DFT results

- free-standing (100) slab of monoclinic (P21/c) HfO2 with 5 cation layers, bare: r2SCAN+rVV10 (remark: not checked against measurements) average bond length in cation layer 1 from the surface with the higher vacuum level 2.074 Å, average bond length in cation layer 2 from the surface with the higher vacuum level 2.121 Å, average bond length in cation layer 3 from the surface with the higher vacuum level 2.124 Å, average bond length in cation layer 4 from the surface with the higher vacuum level 2.140 Å, average bond length in cation layer 5 from the surface with the higher vacuum level 2.043 Å
- (111) slab in vacuum with 3 cation layers cleaved from bulk cubic ZrO2 (space group P-43m), bare, held to its symmetry: r2SCAN+rVV10 (remark: not checked against measurements; keeps its phase only while its symmetry is held) average bond length in cation layer 1 from the surface with the higher vacuum level 2.184 Å, average bond length in cation layer 2 from the surface with the higher vacuum level 2.178 Å, average bond length in cation layer 3 from the surface with the higher vacuum level 2.181 Å